Computed values

Crystal & System & Method & Remark & log10 of the relative uptake rate on Ru(0001) versus SiOCH at 250 °C & log10 of the relative uptake rate on Ru(0001) versus SiOCH at 350 °C \\
\hline
bare Ru(0001) vs. methylated a-SiO$_2$ as a SiOCH model (2.8 nm⁻² Si-CH$_3$, 1.4 nm⁻² OH) & initial uptake of bis(ethylcyclopentadienyl)ruthenium after the inhibitor 2,2,6,6-tetramethyl-3,5-heptanedione (enol) (100 Pa; a full layer wherever it stays), precursor pressure of 10 Pa & transition-state theory on r2SCAN+rVV10 (no better than guessing on published processes) & this method missed its lab check on sticking probabilities; first steps on ideal surfaces, not a film's selectivity; one patch of a glass that a learned potential made; the slab may have a lower form; this approach missed its lab check on selectivity; uptake on Ru(0001) is rough; uptake on SiOCH may be too high & 6.0 & 4.2 \\